DFT results

CdSe/Hg0.25Zn0.3125Cd0.4375Se0.8125Te0.1875 heterojunction on Zn0.125Cd0.875Se(001)
functional: HSE06+SOC
conduction band offset Ec(second layer) − Ec(first layer): -0.0533 eV
valence band offset Ev(first layer) − Ev(second layer): -0.322 eV
calculated band gap of the first layer: 1.37 eV
calculated band gap of the second layer: 0.999 eV

CaHfO3/BaTi0.25Sn0.75O3 heterojunction on KNbO3(001)
functional: a dielectric-dependent hybrid+SOC
remark: this method failed a lab check: barrier for electrons
conduction band offset Ec(second layer) − Ec(first layer): -2.03 eV

In0.625Ga0.375As0.9375P0.0625/InP heterojunction on InP(001)
functional: HSE06+SOC
conduction band offset Ec(second layer) − Ec(first layer): 0.355 eV
valence band offset Ev(first layer) − Ev(second layer): 0.434 eV
calculated band gap of the first layer: 0.595 eV
calculated band gap of the second layer: 1.38 eV

β-Ga2O3/β-Al0.25Ga1.75O3 on β-Al0.25Ga1.75O3(−201)
functional: a dielectric-dependent hybrid+SOC
conduction band offset Ec(second layer) − Ec(first layer): 0.192 eV
calculated band gap of the first layer: 5.12 eV
calculated band gap of the second layer: 5.31 eV

In0.8125Al0.1875As0.375P0.625/InP heterojunction on In0.375Al0.625As(001)
functional: HSE06+SOC
conduction band offset Ec(second layer) − Ec(first layer): -0.0806 eV
valence band offset Ev(first layer) − Ev(second layer): 0.0982 eV
calculated band gap of the first layer: 1.39 eV
calculated band gap of the second layer: 1.41 eV

GaSb/In0.75Ga0.25As0.25Sb0.75 on GaSb(001)
functional: HSE06+SOC
conduction band offset Ec(second layer) − Ec(first layer): -0.431 eV
valence band offset Ev(first layer) − Ev(second layer): -0.0483 eV
calculated band gap of the first layer: 0.589 eV
calculated band gap of the second layer: 0.109 eV

AlAs/Ga0.125Al0.875As heterojunction on GaAs(110)
functional: HSE06+SOC
conduction band offset Ec(second layer) − Ec(first layer): 0.0683 eV
valence band offset Ev(first layer) − Ev(second layer): -0.0766 eV
calculated band gap of the first layer: 1.97 eV
calculated band gap of the second layer: 1.96 eV

Hg0.1875Zn0.8125S0.125Te0.875/Hg0.375Cd0.5625Mg0.0625S0.375Se0.375Te0.25 heterojunction on GaSb(110)
functional: HSE06+SOC
conduction band offset Ec(second layer) − Ec(first layer): -0.930 eV
valence band offset Ev(first layer) − Ev(second layer): 0.403 eV
calculated band gap of the first layer: 1.34 eV
calculated band gap of the second layer: 0.815 eV